Q: What does r2SCAN+rVV10 give for GaBi in P21/m?
A: The quadrupole coupling size (Bi) is 195 MHz and the highest NQR line (Bi) is 31.9 MHz.